{"formula": "aqueous cleavage of the Ti-N bond of Ti(OH)3-NHTi(OH)3 (a cluster model of the oxidised surface of a nitride of Ti) by water (helped by NH3)", "case": "hydrolysis in 1 M etchant with 3 extra explicit solvent waters", "xc": "ωB97M-V/C-PCM//B3LYP-D4", "remark": "this method missed its lab check; includes the metal's uptake of water; the metal may hold too few waters; forms with a further bridge, which can be much lower, were left out", "Gibbs energy of the transition state relative to the separated reactants (Ti-N breaks, 25 °C) [kJ/mol]": -34.8}
{"formula": "Zn–O bond scission in Zn(OH)(H2O)2–OSn(OH)3 by the OH⁻ ion in water (cluster model of In-, Ga-, Zn- or Sn-based oxides like IGZO or ITO)", "case": "hydrolysis in 1 M etchant with 3 extra explicit solvent waters", "xc": "PBE0-D3(BJ)/SMD//B3LYP-D4", "remark": "this method missed its lab check; includes the metal's uptake of water; the metal may hold too few waters; forms with a further bridge, which can be much lower, were left out", "Gibbs energy of the transition state relative to the separated reactants (Zn-O forms and Zn-O breaks, 25 °C) [kJ/mol]": -67.9, "Gibbs energy of the product complex relative to the separated reactants (25 °C) [kJ/mol]": -98.9}